First-principles data

| Compound | Symmetry | System | Method | Remark | Substitution energy [eV] |
|---|---|---|---|---|---|
| monoclinic Mo₃Al₈ | C2/m | Ga at the Al position (Ga(Al)) (site 4 of 4), 1 out of 24 | HSE | - | 0.24 |
| Cr4Al13Si4 | I-4m2 | As substituting for Si, 1 in 8 | r²SCAN | doubtful | 0.23 |
| monoclinic Sc₅Ga₃ | C2/m | Ge at the Ga position (Ge(Ga)) (site 2 of 2), 1 out of 12 | HSE | doubtful | -0.96 |
| hexagonal HfWRuC | P6̄m2 | Re at the W position (Re(W)), 1 out of 8 | OFR2 | doubtful: it includes the strain energy of another functional's geometry | 0.50 |
| LiNbO3-type ZnTiO₃ | R3c | Rh at the Zn position (Rh(Zn)), 1 out of 8 | vdW-DF2 | doubtful: it includes the strain energy of another functional's geometry | 2.62 |
| tetragonal BaAgTeF | P4/nmm | Zn at the Ag position (Zn(Ag)), 1 out of 8 | vdW-DF-cx | doubtful: it includes the strain energy of another functional's geometry | 1.05 |
| tetragonal TlCuS | P4/nmm | Zn at the Cu position (Zn(Cu)), 1 out of 8 | PET-OMat-S (machine-learned potential) | doubtful: it includes the strain energy of another functional's geometry | 0.03 |
| triclinic Cd₃Tl₂Sb₃ | P1̄ | Pb at the Sb position (Pb(Sb)) (next to 3 Cd and 1 Sb), 1 out of 12 | HSE | doubtful: it includes the strain energy of another functional's geometry | 0.88 |
| hexagonal Pt₂Si₃ | P6₃/mmc | Ga at the Si position (Ga(Si)) (6-fold site), 1 out of 24 | r²SCAN | - | -0.67 |
| tetragonal TiNb₈ | I4/mmm | Mo at the Nb position (Mo(Nb)) (next to 6 Nb and 2 Ti), 1 out of 24 | SevenNet-0 (machine-learned potential) | - | -0.63 |
| orthorhombic AuTlSb | Pna2₁ | In at the Tl position (In(Tl)) (site 2 of 2), 1 out of 8 | PET-OMat-S (machine-learned potential) | - | -0.10 |
| tetragonal BaCaCuBiO₅ | P4mm | N at the O position (N(O)) (4-fold site), 1 out of 20 | GGA-PBEsol | doubtful | 3.93 |